First-principles data

With r2SCAN, we obtain for Rb3Au2I (I4/mmm, No. 139) a field gradient Vzz (Au) of 0.22 ×10²¹ V/m², a field gradient's asymmetry (Au) of 0.00, a quadrupole coupling size (Au) of 2.94 MHz and a highest NQR line (Au) of 1.47 MHz. Calculations on AgAuZn4 (C2/m, No. 12) with r2SCAN yield a field gradient Vzz (Au) of -9.16 ×10²¹ V/m², a field gradient's asymmetry (Au) of 0.28, a quadrupole coupling size (Au) of 121 MHz and a highest NQR line (Au) of 61.4 MHz. Calculations on La2Au2Zn3 (C2/m, No. 12) with r2SCAN yield a field gradient Vzz (Au) of -16.3 ×10²¹ V/m², a field gradient's asymmetry (Au) of 0.72, a quadrupole coupling size (Au) of 216 MHz and a highest NQR line (Au) of 117 MHz. Calculations on V2AuGa (P4/mmm, No. 123) with r2SCAN yield a field gradient Vzz (Au) of -32.1 ×10²¹ V/m² and a field gradient's asymmetry (Au) of 0.00. Calculations on HgGaCl4 (P-1, No. 2) with r2SCAN+rVV10 yield a field gradient Vzz (Hg) of -41.4 ×10²¹ V/m², a field gradient's asymmetry (Hg) of 0.25, a quadrupole coupling size (Hg) of 387 MHz and a highest NQR line (Hg) of 196 MHz. Calculations on Ti2IrB2 (P4/mbm) with r2SCAN yield a field gradient Vzz (Ir) of 21.4 ×10²¹ V/m² and a field gradient's asymmetry (Ir) of 0.00. Calculations on Ru2AuGa3 (P4/mmm, No. 123) with r2SCAN yield a field gradient Vzz (Au) of -20.8 ×10²¹ V/m², a field gradient's asymmetry (Au) of 0.00, a quadrupole coupling size (Au) of 276 MHz and a highest NQR line (Au) of 138 MHz. Calculations on MgHf2Zn6 (P6/mmm, No. 191) with r2SCAN yield a field gradient Vzz (Mg) of -0.84 ×10²¹ V/m², a field gradient's asymmetry (Mg) of 0.00, a quadrupole coupling size (Mg) of 4.06 MHz, a highest NQR line (Mg) of 1.22 MHz, a field gradient Vzz (Hf) of -24.0 ×10²¹ V/m² and a field gradient's asymmetry (Hf) of 0.00. Calculations on Pt2NiSn (I4/mmm, No. 139) with r2SCAN yield a field gradient Vzz (Pt) of 12.5 ×10²¹ V/m² and a field gradient's asymmetry (Pt) of 0.00. With r2SCAN, we obtain for Ba3ZnRuIrO9 (P-3m1, No. 164) a field gradient Vzz (Ir) of -13.4 ×10²¹ V/m² and a field gradient's asymmetry (Ir) of 0.41. Calculations on RbCoOsP2 (I-4m2) with r2SCAN yield a field gradient Vzz (Os) of 18.3 ×10²¹ V/m², a field gradient's asymmetry (Os) of 0.00, a quadrupole coupling size (Os) of 381 MHz and a highest NQR line (Os) of 191 MHz. With r2SCAN, we obtain for Mg6IrAg2 (P-3m1, No. 164) a field gradient Vzz (Ir) of -0.72 ×10²¹ V/m², a field gradient's asymmetry (Ir) of 0.00, a quadrupole coupling size (Ir) of 14.3 MHz and a highest NQR line (Ir) of 7.14 MHz.